Within DFT-PBE, the BGaNP (11-20) surface (space group R3m, rhombohedral) (4.8 Å thick) is found to have an IP of 5.23 eV.
Within DFT (r2SCAN), the diamond cubic Si (110) surface (H-capped slab of thickness 9.7 Å) is found to have an IP of 4.88 eV.
the PbSSeSn (11-20) surface (space group R3m, rhombohedral) (6.4 Å thick) was studied in DFT-PBEsol, where its IP equals 4.24 eV.
A two-dimensional (2D) nanosheet of BrPPt2 (space group R3m, rhombohedral) (1L) was studied in PBE+D3(BJ) (remark: doubtful), where its IP equals 5.54 eV.
A (10-10) slab of CdSe (thickness t ≈ 15 Å) was studied in hybrid DFT (HSE06), where its IP equals 6.22 eV.
Within HSE06@PBE, a two-dimensional (2D) nanosheet of ordered In0.5Ga0.5S (space group P3m1, trigonal) (1L) (remark: doubtful) is found to have an IP of 6.73 eV.
Within DFT (r2SCAN), the CuPt-type GaAs0.5Sb0.5 (11-20) surface (6.3 Å thick) is found to have an IP of 4.93 eV.
A two-dimensional (2D) nanosheet of 3R-Cl2Zr (space group R3m, rhombohedral) (1L) was studied in DFT (LDA), where its IP equals 4.21 eV.
Within hybrid DFT (HSE06), the zircon-type LuO4V (110) surface (10.0 Å thick) is found to have an IP of 8.68 eV.
the ordered In0.5Ga0.5As (11-20) surface (space group P3m1, trigonal) (10.4 Å thick) was studied in DFT-PBEsol, where its IP equals 5.04 eV.
Within DFT-PBEsol, a two-dimensional (2D) nanosheet of 1T-PtSe2 (space group P-3m1, trigonal) (1L) is found to have an IP of 5.61 eV.
Within PBE+D3(BJ), a sheet of BiSbTe3 (space group R3m) (1 layer) is found to have an IP of 5.05 eV.
The (11-20) surface of GaAlN2 (space group P3m1) (9.5 Å film) was studied in HSE06@PBE, where its IP equals 6.72 eV.
Within r2SCAN+D4, the Al2BN3 (100) surface (space group Cmc21, orthorhombic) (8.9 Å thick) is found to have an IP of 4.99 eV.
A sheet of AlB3N2P2 (space group Cm) (2 layers) was studied in PBEsol+D3 (remark: doubtful), where its IP equals 5.36 eV.
Within DFT (LDA), the O3ScY (11-20) surface (space group R3c, rhombohedral) (5.5 Å thick) is found to have an IP of 6.32 eV.
Within DFT-PBEsol, the (0001) facet of akimotoite (MgO3Si) (space group R-3, rhombohedral) (9.1 Å thick) is found to have an IP of 5.16 eV.
the ordered AlP0.5As0.5 (11-20) surface (space group R3m, rhombohedral) (9.9 Å thick) was studied in DFT (r2SCAN), where its IP equals 5.77 eV.
the ordered Sr0.5Ca0.5TiO3 (100) surface (space group I-42m, tetragonal) (5.4 Å thick) was studied in DFT-PBEsol, where its IP equals 5.68 eV.
A two-dimensional (2D) nanosheet of SSeSn (space group P2/m, monoclinic) (number of layers: 5) was studied in PBE+D3(BJ), where its IP equals 6.07 eV.
A two-dimensional (2D) nanosheet of ordered InSbS1.5Te1.5 (space group Cm, monoclinic) (1L) was studied in PBE+D3(BJ) (remark: doubtful), where its IP equals 5.15 eV.
A two-dimensional (2D) nanosheet of ordered GaSe0.5S0.5 (space group R3m, rhombohedral) (1L) was studied in r2SCAN+D3(BJ) (remark: doubtful), where its IP equals 6.45 eV.
Within DFT-PBE, the ordered Cd0.25Zn0.75O (11-20) surface (space group P3m1, trigonal) (5.0 Å thick) is found to have an IP of 5.91 eV.
The (100) surface of HfTiO4 (space group I-4m2) (3.9 Å film) was studied in DFT-PBEsol, where its IP equals 7.25 eV.